gas-phase dissociative ionization e⁻ + InCl2(OEt) → InCl(OEt)⁺ + Cl + 2 e⁻
functional: PBE0-D3(BJ)//ωB97X-D3(BJ)
remark: not checked against measurements
minimum energy thermochemically required for the reaction at 0 K: 11.19 eV